Crystal & Space group & Case & Theory & Remark & Result \\
\hline
bare a-InGaZnO$_{4}$ (amorphous InGaZnO$_{4}$) surface & - & band of the Ga-C stretch of CH3 bonded to Ga (one mode per cell) at the reacting site after the step AlMe2* → AlMe* + Me* (earlier: AlMe3 monomer dissociates at its bond to Me), slab model with a cell area of 1.2 nm² & PBEsol & not checked against measurements; one small patch, and a learned potential made the glass; the product may have lower forms; rough, from few k-points & in-plane IR intensity per cell (x + y) 50 km/mol \\
non-polar orthorhombic (Pbcn) HfO2 with C on 3.12% of the anion sites and compensating vacancies on 3.12% of the O sites & - & variable-cell relaxation to zero stress, Hf$_{32}$C$_{2}$O$_{60}$ supercell & PBEsol & not checked against measurements & shortest cell edge in the pseudocubic setting 4.965 Å; middle pseudocubic lattice parameter 5.211 Å; pseudocubic long-axis length 5.673 Å \\
C-type Dy2O3 & - & Cu on Dy's site, on the 8a site with 6 O neighbours at a mean 2.28 Å & r2SCAN with HSE06 band edges & this method missed its lab check & minimum stable charge state -2 e \\
gaseous CoCl2(thf) & - & name: dichloro(tetrahydrofuran)cobalt & PBE0-D3(BJ)//ωB97X-D3(BJ) & not checked against measurements & vertical ionization potential 9.10 eV; adiabatic ionization energy (AIE) 8.66 eV; vertical electron affinity EA_v 1.14 eV; adiabatic electron affinity (anion is a weakly bound complex of fragments) 1.74 eV; negative-ion vertical detachment energy (ion made up of loosely held fragments) 2.82 eV \\
amorphous SiO2 on amorphous InGaZnO4 & - & Ga atom (bonded to 4 O at 1.81 to 1.95 Å; 3.4 Å from the defect's centre; 3.6 Å into the amorphous InGaZnO4 from the interface) at an O vacancy with 2 N in place of 2 O beside it (charge 0; 1.0 Å into the amorphous InGaZnO4 from the interface) in a stack & HSE06 & one small model of the interface; includes a wider rearrangement of the stack & ground-state IAO charge of Ga 1.09 e \\
aluminium & #225 & A-step kink (close-packed edge, square microfacet) on (111) terraces, using the kinked (9 7 13) surface without reconstruction, kink separation 7.1 Å, terraces of width 9.5 Å & PBEsol & - & reduction in kink energy due to relaxation 41 meV; additional missing neighbours per kink compared with the unkinked step (within 3.41 Å) 1 \\
monoclinic gallia & - & (Ti$_{\mathrm{Ga}}$ + C$_{\mathrm{O}}$) complex, charge 0, spin 1/2, on the Ga site with 6 O at a mean 2.00 Å and the O site with 3 Ga at a mean 1.87 Å, about Cs symmetry, nucleus: Ti with 1 C at 1.91 Å and 5 O at 1.92 to 2.15 Å, part of the defect, 1.91 Å from the atom with the most spin & DD-PBE0 on HSE06 geometries & transition-metal guests' couplings missed their lab check; this charge is never the stable one; much of the isotropic part may be the PAW potential's error; the orbital term is left out, and may be large & isotropic part of the ⁴⁷Ti hyperfine tensor 4.69 MHz \\
polar orthorhombic (Pca21) Hf$_{0.5}$Zr$_{0.5}$O$_{2}$ with Sr on 3.12% of the cation sites and compensating vacancies on 1.56% of the O sites & - & (001) epitaxial film, biaxial strain of -3%, alloy modelled by one Zr$_{16}$Hf$_{15}$SrO$_{63}$ SQS, spatially uniform switching via a tetragonal structure & r²SCAN & not checked against measurements & energy barrier for polarization reversal 59.0 meV per formula unit; energy offset of the reversed-polarization state from the starting state, without dopant migration 37.8 meV per formula unit; spontaneous polarisation along c, taken as half the switched charge 55.0 μC/cm² \\
gaseous GaCl2(NiPr2) & - & name: dichloro(diisopropylamido)gallium & binary-encounter-Bethe (BEB) theory on G0W0 levels//ωB97X-D3(BJ) & not checked against measurements & electron ionization (EI) cross-section peak energy 74 eV \\
reaction SiH$_{4}$* + Cl* → SiH$_{3}$* + HCl* on Si-terminated TaSi$_{2}$(10-12) precovered with 9.2 Cl per nm² & - & periodic surface cell of 1.53 square nanometres & harmonic transition-state theory on RPBE//rev-vdW-DF2 & the surface itself rearranges; the layer rearranges into a higher form than its reference, and a lower one may exist; the layer has a lower arrangement that the search missed; the barrier may be too high, as the path starts above the reactants' lowest state; may include a further rebuilding of the surface; the layer is metastable; only an estimate, as no saddle converged & log10 of the reverse rate coefficient in s⁻¹ per surface site at 300 °C, for unit coverages of the reacting species -14.6 \\
pristine Mo(110) & - & band of the rock of CH3 bonded to C (mixed with the bend of CH bonded to two C and N; the 4th highest in wavenumber of 8 such; 2 modes per cell) at the reacting site after the step SiH3(NiPr2) → SiH3* + NiPr2*, slab model with a cell area of 1.1 nm² & rev-vdW-DF2 & such values missed their lab check in r2SCAN+rVV10; the product may have lower forms & ω$_{harm}$ (intensity-weighted mean) 856 cm^-1 \\
am-Al$_{2}$O$_{3}$ with a surface OH concentration of 7.2 per nm² & - & surface O atom (bonded to H and Al, and to Mo of the adsorbate; 0.5 Å below the adsorbate-free surface's top heavy atom) beside intact adsorbed MoCl5, adsorbate coverage of 0.90 per nm² & r2SCAN on r2SCAN+rVV10 geometries & one small patch, and a learned potential made the glass; the surface is metastable, as it has a lower form & ground-state QTAIM charge of O -1.35 e; O Bader charge (core-hole state, incl. hole charge) -1.04 e \\
wurtzite GaN with Li on 4.17% of the cation sites and Ta on 4.17% of the cation sites & - & stress-free, one quasi-random Ga44Li2Ta2N48 cell, single domain & LDA & the same calculation in r2SCAN+rVV10 missed its lab check & d$_{33}$ 3.4 pm/V; d$_{31}$ -1.7 pm/V; d$_{15}$ -3.4 pm/V; d33,f (clamped film, along c) 2.50 pm/V \\
the reaction CH3CH(CH3)OH* → CH3C(CH3)OH* + H* on Rh(111) precovered with 1.3 hfac per nm² & - & 1.57 nm² cell, hfac: hexafluoroacetylacetonate & harmonic transition-state theory on r2SCAN+rVV10//rev-vdW-DF2 & the same calculation in rev-vdW-DF2 missed its lab check on clean surfaces' barriers; any barrier to entering the layer is left out; the slab's lower magnetic state isn't used; may be too fast, as any rise to the separated fragments isn't counted & log10 of the reactive uptake coefficient at 300 °C, excluding site blocking by the layer 0.0 \\
CoCp2 adsorbed on bare AlN(10-10) & - & molecular adsorption, coverage 1.08 nm⁻² & r2SCAN+rVV10 & partly dissociated, with a bond stretched by over 18%; at best metastable, as a reacted form is lower in r2SCAN+rVV10 & net Bader charge of the adsorbate -0.74 e; adsorption-induced vacuum level shift -0.61 eV; size of the Hirshfeld-partitioned spin moment on the adsorbed species 0.96 μ_B \\
InMe3 adsorbed on bare WC(0001), ending in W & - & coverage 1.14 per nm², reacted: split into InCH3 (on W) and 2 × CH3 (on W), 2 In-C bonds opened & rev-vdW-DF2 & - & shortest In-W bond length between adsorbate and surface 2.66 Å \\
ZnF$_{2}$ (110) with one ZnF$_{2}$ unit added & - & reaction Zn* + F* + HBr(g) → ZnBr* + HF(g) at the added Zn atom (originally bonded to 5 F), in-plane supercell area: 1.65 nm2 & HSE06-D3(BJ)//r2SCAN+rVV10 & not checked against measurements & ΔE of ligand uptake -0.73 eV \\
O vacancy with added H near the interface of amorphous Al$_{2}$O$_{3}$ on ZnO(11-20) & - & d$_{int}$ = 0.5 Å (in a-Al$_{2}$O$_{3}$, from interface #1) & HISS & one site in one model; a lower structure may be missing; not checked against measurements & binding energy relative to an isolated H atom with the Fermi level at the conduction band minimum of ZnO (positive = bound) 2.62 eV \\
wurtzite GaN co-doped with Sr (4.17% of cation sites) and Si (4.17% of cation sites) & - & σ = 0, Ga$_{44}$Sr$_{2}$Si$_{2}$N$_{48}$ SQS (one configuration), homogeneous P reversal, wurtzite → h-BN-like → inverted wurtzite & r2SCAN+rVV10 & this method missed its lab check; real films switch at far lower fields & intrinsic switching field from the maximum slope of the energy path, forward 43.9 MV/cm; E$_{c}$,int from the path's maximum slope, backward direction 44.5 MV/cm \\
β-trisilicon tetranitride & - & (Ti$_{\mathrm{Si}}$ + C$_{\mathrm{Si}}$) complex, charge -1, spin 1/2, about Cs symmetry, nucleus: Si with 4 N at 1.73 to 1.74 Å, 4.74 Å from the atom with the most spin & r2SCAN on HSE06 geometries & - & atomic spin population (Voronoi partitioning) 0.002 electrons \\
V_Ga near the Al$_{2}$O$_{3}$/In$_{0.5}$Ga$_{0.5}$As(001) interface with As termination & - & IF 1, upper As-terminated (001) In$_{0.5}$Ga$_{0.5}$As face against Al$_{2}$O$_{3}$, depth 2.4 Å in In$_{0.5}$Ga$_{0.5}$As, NN: 4 As & HSE06 & one site in one model; one charge is only metastable; includes a wider rearrangement of the stack; not converged with the cell's size; a lower state of another sort isn't counted; this method missed its lab check & E$_{t}$ − E$_{v}$ (0/-1), In$_{0.5}$Ga$_{0.5}$As -0.66 eV; (0/-1) charge transition level below the CBM of In$_{0.5}$Ga$_{0.5}$As 1.18 eV; E(0/-1) − E$_{V}$, with E$_{V}$ of amorphous Al$_{2}$O$_{3}$ 3.41 eV; thermodynamic transition level (0/-1), energy below the conduction band minimum of amorphous Al$_{2}$O$_{3}$ 2.03 eV \\
Ge(110), with one F on each top Ge atom & - & etch step (*Ge)(*GeF)GeF2 + Br(g) → (*Ge)GeBrF2 + *GeF• (Br• breaking the Ge-Ge chain bond; once the site has reacted with 1 F2), 1.36 nm² cell & r2SCAN+rVV10 & - & d(Ge–Br) of the new bond in the product 2.28 Å \\
Mg atom occupying an Ti site in amorphous TiSi & - & averaged over sites & r²SCAN & not checked against measurements; a learned potential made the glass; sites were chosen for an easy hop of the host's atom & binding energy to a neighboring Ti vacancy (positive = attractive) 0.07 eV \\
Al3 Ni2 & #164 & Mo$_{\mathrm{Ni}}$ center, Δμ$_{i}$ ≤ 0 and vacancy E$_{f}$ ≥ 0 as the only bounds on the rich limits, no limits from other compounds & RPBE on r2SCAN geometries & not checked against measurements & Mo impurity formation energy in the Ni-rich limit, referenced to bulk Mo 2.94 eV; Mo impurity formation energy in the Al-rich limit, referenced to bulk Mo 1.45 eV \\
amorphous InGaZnO_x (In/Ga/Zn molar ratio 3/1/1) & - & In atom (with a share of the trapped electrons; neighbours O at 2.03, 2.10, 2.26 and 2.52 Å; nearest metal In at 2.85 Å; 1.89 Å from the defect) at an O vacancy (charge 0; the missing O was bonded to 4 In; nearest metals In at 1.8 Å, In at 1.9 Å, In at 2.3 Å, In at 2.8 Å and Zn at 3.8 Å) & LAK ΔSCF on r2SCAN geometries & not checked against measurements; a learned potential made the glass; the structure isn't a minimum in HSE06; includes a lasting rearrangement of the glass & In 3d core-level binding energy shift relative to the In average in the defect-free film -0.22 eV \\
InGaZnO4 (R3m) with Re on 11.1% of the Zn sites (1.4×10²¹ cm⁻³) & - & crystal with Ga and Zn in separate layers, periodic array of neutral dopants, at the undoped r2SCAN lattice, site symmetry 1, no spin-orbit coupling & TASK on r2SCAN geometries & not checked against measurements; another form is close in energy, and other methods may prefer it & M$_{rms}$·V$_{cell}$ for dopant scattering of electrons (q = 0.73 Å⁻¹, states 1.51 eV from E$_{c}$) 13 eV Å³ \\
adsorbate-free Si(001)-(2x1) & - & band of the antisymmetric N-H stretch of NH2 bonded to Ge (one mode per cell) at the reacting site after the step NH3(g) → NH2* + H* (at neighbouring atoms of two dimers in one row (bare Ge and bare Ge)), slab model with a cell area of 2.4 nm² & PBEsol & not checked against measurements; the product may have lower forms & IR band intensity per simulation cell (electric field along the surface normal) 2.7 km/mol \\
clean 2×1 reconstruction of Si(001), using a four-dimer slab cell & - & neutral Te atom on Si's site, 1.18 nm² simulation cell & RPBE//r2SCAN+rVV10 & r2SCAN+rVV10 missed its lab check & ΔE(9→2), negative when favorable -1.30 eV; ΔE$_{seg}$ (L9 → L3, trough site between dimer rows), <0 favourable -0.68 eV; ΔE$_{seg}$ (L9 → L4, trough site between dimer rows), <0 favourable -0.58 eV; segregation energy to the 6th atomic layer from the 9th (negative = energetically favored) -0.27 eV \\
4H-SiC(000-1) with one H per top C atom, after an uptake of 12.2 O nm⁻² & - & in-plane supercell area: 0.98 nm2 & r2SCAN+rVV10 & a rebuilt layer, which a real surface needn't reach; on the hexagonally stacked one of this polytype's two terraces & average Bader partial charge on added O with 2-fold Si coordination and at least one bonded Si more than 0.6 Å above it -1.70 e; mean O–Si bond distance for added O coordinated to 2 Si and lying more than 0.6 Å below at least one of them 1.624 Å \\
Si-Si bond cleavage in SiF$_{3}$-SiH$_{3}$ (a cluster model of silicon) by NH$_{2}$O⁻ in aqueous solution & - & associative pathway, 3 additional explicit waters, etchant concentration 1 mol/L & DLPNO-CCSD(T)/CBS//B3LYP-D4 plus ωB97M-V/SMD solvation & this method missed its lab check & G(TS4) − G(separated reactants) for Si–O bond formation at 25 °C -34.3 kJ mol⁻¹; ΔG for forming the fourth intermediate, an adduct, from the isolated reactants at 25 °C -49.4 kJ mol⁻¹; Gibbs energy of the fifth transition state relative to the separated reactants (Si-Si breaks, 25 °C) -23.3 kJ/mol; Gibbs energy of the fifth intermediate relative to the separated reactants (with the bond broken and a new group on the center, 25 °C) -53.8 kJ/mol; Gibbs free energy of TS6 relative to separated reactants (H transfer, 25 °C) -49.9 kJ mol⁻¹; ΔG of the product complex vs. separated reactants (25 °C) -173.6 kJ mol⁻¹ \\
clean RuO$_{2}$(110) surface & - & ordered monolayer of the thiol C4H10S (R-SH → RS* + H*, R = butyl, H* on a surface anion) & BEEF-vdW on rev-vdW-DF2 geometries & this kind of calculation missed its lab check; r2SCAN+rVV10's magnetism here may be an artefact; at one density or more, without spin, though the layer may be magnetic & surface coverage that minimizes the energy per molecule (out of 2.55, 3.4 and 5.1) 2.55 molecules/nm² \\
CH occupying one sulfur site in suspended monolayer GaS & - & - & rev-vdW-DF2 & not checked against measurements & formation energy when neutral (from graphite, H2 gas and α-S) 3.02 eV \\